Task: estimate the DFT-r2SCAN result for Y2CO (R-3m).
Answer: field gradient Vzz (Y) 2.78 ×10²¹ V/m², field gradient's asymmetry (Y) 0.00, field gradient Vzz (C) 0.44 ×10²¹ V/m², field gradient's asymmetry (C) 0.00, field gradient Vzz (O) -1.51 ×10²¹ V/m² and field gradient's asymmetry (O) 0.00